Simulation summary

## α-aluminum hydride
PW91 results
electron effective mass: 0.31 electron masses

## monoclinic Mg3CdZn4O8 (No. 6), shear strain of +3% between the [001] and [010] directions
r2SCAN+D3(BJ) results
electron effective mass: 0.25 electron masses

## orthorhombic GeSi5 (No. 51)
GFN1-xTB (tight binding) results
electron effective mass: 0.35 electron masses

## tetragonal Ge2HfZrO6 (No. 123)
AM05 results
remark: doubtful
electron effective mass: 0.28 electron masses

## monoclinic SnSSe (No. 9), [010] axis strained uniaxially by -0.8%
r2SCAN results
electron effective mass: 0.32 electron masses

## trigonal SnSi4C5 (No. 156), uniaxial [1-100] strain of +3%, laterally clamped
GFN1-xTB (tight binding) results
remark: doubtful
electron effective mass: 0.75 electron masses

## CaSrO4 (C2/m)
PBEsol results
remark: doubtful
electron effective mass: 1.42 electron masses

## orthorhombic hafnium germanate (HfGeO4) (No. 65)
LDA (VWN) results
electron effective mass: 0.32 electron masses

## monoclinic In2GeHfO7 (No. 8)
PBEsol results
electron effective mass: 0.36 electron masses

## baddeleyite-type titanium dioxide (No. 14)
GLLB-SC results
remark: doubtful
electron effective mass: 2.33 electron masses
measured: TiO2 (anatase, I41/amd): electron mass = 1 m_e (single crystal)

## rhombohedral ScAl3O6 (No. 146)
WC results
electron effective mass: 2.41 electron masses

## monoclinic HfZrGe2O8 (No. 3), cell parameters taken from HfZrTi2O8
PBE results
electron effective mass: 0.60 electron masses

## monoclinic SnGe3Te4 (No. 8), -1.5% equibiaxial strain in (001), other strain components zero
r2SCAN results
electron effective mass: 0.18 electron masses

## monoclinic Sc7InN8 (No. 10), external pressure of 3 GPa
PBE results
remark: doubtful
electron effective mass: 0.26 electron masses

## tetragonal Ba2ScTaO6 (No. 123)
PBEsol results
remark: doubtful
electron effective mass: 0.43 electron masses

## orthorhombic InB2N3 (No. 63)
rev-vdW-DF2 results
electron effective mass: 0.39 electron masses

## WMo3S6Se2 (Pm), +0.5% uniaxial strain along [010]
r2SCAN+D3(BJ) results
remark: doubtful
electron effective mass: 0.65 electron masses

## tetragonal K2SrH2Br2 (No. 123), cell parameters taken from K2CaH2Br2
PBE+D3 results
electron effective mass: 0.70 electron masses

## tetragonal zirconium oxysulfide, +0.75% (001) biaxial strain
PBEsol results
electron effective mass: 0.43 electron masses

## monoclinic HZO (HfZrO4) (No. 7), +1.6% equibiaxial strain in (001), other strain components zero
SCAN results
electron effective mass: 2.19 electron masses

## tetragonal lithium indium oxide, +1.5% (001) biaxial strain
PBEsol+D3(BJ) results
electron effective mass: 0.30 electron masses

## Na2BiNbO6 (R3)
PBEsol results
electron effective mass: 0.49 electron masses

## monoclinic InGa2AlSe6 (No. 8)
PBEsol+D3(BJ) results
electron effective mass: 0.16 electron masses

## LaBiAl2O6 (P4/nbm)
r2SCAN+rVV10 results
electron effective mass: 0.58 electron masses

## Si3GeO8 (Pmmm), +1.5% uniaxial strain along [100], other dimensions held
PBEsol results
electron effective mass: 0.40 electron masses

## cubic NaBeAs (No. 216)
PBE results
electron effective mass: 0.37 electron masses

## monoclinic W3MoSe5Te3 (No. 6), shear strain of +1.8% between the [010] and [001] directions
PBE results
remark: doubtful
electron effective mass: 0.55 electron masses

## tetragonal MgSnS2 (No. 99)
LDA results
electron effective mass: 0.33 electron masses

## Pb3Zr2S7 (I4/mmm)
PBE results
electron effective mass: 0.29 electron masses

## rhombohedral Y4Ti3SnO14 (No. 166), shear strain of +4.5% between the [1-100] and [11-20] directions
PBEsol results
electron effective mass: 1.46 electron masses

## orthorhombic K2AuCuO4 (No. 38)
PBEsol+U results
electron effective mass: 1.37 electron masses

## PbCd3S4 (R3m)
optB88-vdW results
electron effective mass: 0.23 electron masses